Computed values

Fd-3m Ge_(1−x)Si_x with x = 0.781% (3.4×10²⁰ substitutional Si atoms per cm³), periodic array of neutral dopants, at the undoped r2SCAN lattice / r²SCAN (remark: not checked against measurements) / theoretical change in the band gap from the dopants' lattice strain alone 0.004 eV
germanium (space group Fd-3m) with a substitutional phosphorus concentration of 1.4×10²¹ atoms/cm³ (3.12 at.%), periodic array of neutral dopants, at the undoped r2SCAN lattice / r²SCAN (remark: not checked against measurements; rough, as the carriers share unlike valleys) / theoretical change in the band gap from the dopants' lattice strain alone -0.007 eV
Fd-3m Si_(1−x)Bi_x with x = 0.781% (3.9×10²⁰ substitutional Bi atoms per cm³), periodic array of neutral dopants, at the undoped r2SCAN lattice / r²SCAN (remark: not checked against measurements) / theoretical change in the band gap from the dopants' lattice strain alone 0.009 eV